Crystal; Case; Functional; Remark; Result
initially bare Si0.5Ge0.5(100), with buckled dimers (p(2×2)), after adsorbing 13.1 Br per nm²; reaction HBr(g) → Br(surface) + 1/2 H2(g), 1.23 nm² cell; rev-vdW-DF2//r²SCAN+rVV10; "r2SCAN+rVV10 missed its lab check on metals; a rebuilt layer, which a real surface needn't reach; one random arrangement of the alloy"; ΔEr averaged over coverage from 0 to this value -1.01 eV
clean Cu(110) surface after uptake of 5.6 F atoms/nm²; reaction F(g) → F(surface), 0.72 nm² cell; rev-vdW-DF2//r²SCAN+rVV10; r2SCAN+rVV10 missed its lab check; ΔEr averaged over coverage from 0 to this value -4.28 eV
clean Al(111) surface after uptake of 14.5 Br atoms/nm²; reaction 1/2 Br2(g) → Br(surface), 0.83 nm² cell; r²SCAN+rVV10; "this method missed its lab check; a rebuilt layer, which a real surface needn't reach"; "ΔEr averaged over coverage from 0 to this value -1.82 eV; mean energy change of the reaction on going from 10.9 nm⁻² to this coverage -1.54 eV"
hydroxylated m-HfO2(-111) [2.3 terminal + 2.3 bridging OH nm⁻², 1.5 OH nm⁻² → Cl]; reaction OH(surface) + HCl(g) → Cl(surface) + H2O(g), 1.31 nm² cell; RPBE//r²SCAN+rVV10; not checked against measurements; "ΔEr averaged over coverage from 0 to this value -0.35 eV; mean energy change of the reaction on going from 0.8 nm⁻² to this coverage -0.45 eV"
initially unpassivated AlN(10-10) with fluorine adsorbed to an areal density of 4.3 atoms/nm²; reaction F(g) → F(surface), 0.93 nm² cell; rev-vdW-DF2//r²SCAN+rVV10; "not checked against measurements; a rebuilt layer, which a real surface needn't reach"; ΔEr averaged over coverage from 0 to this value -5.21 eV
Cl-terminated Si(111) surface, one Cl atop each top Si atom, after F substitution of 0.9 Cl nm⁻²; reaction Cl(surface) + HF(g) → F(surface) + HCl(g), 1.15 nm² cell; RPBE//r²SCAN+rVV10; r2SCAN+rVV10 missed its lab check on metals; ΔEr averaged over coverage from 0 to this value -0.34 eV
beta-Si3N4(0001) initially bearing 6.0 × 10¹⁴ F/cm² and 6.0 × 10¹⁴ NH/cm², with one N replaced by 3 F at each of 1.3 × 10¹⁴ sites/cm²; reaction N(surface) + 3/2 F2(g) → 3 F(surface) + 1/2 N2(g), 1.50 nm² cell; r²SCAN+rVV10; "not checked against measurements; a rebuilt layer, which a real surface needn't reach"; ΔEr averaged over coverage from 0 to this value -9.87 eV
OH-terminated a-InGaZnO4 with 3.4 HF/nm² adsorbed (rearranged structure); reaction HF(g) → HF(surface, split or whole), 1.16 nm² cell; HSE06//r²SCAN+rVV10; "not checked against measurements; a rebuilt layer, which a real surface needn't reach; one patch of a glass that a learned potential made"; "ΔEr averaged over coverage from 0 to this value -1.16 eV; mean energy change of the reaction on going from 1.7 nm⁻² to this coverage -0.94 eV"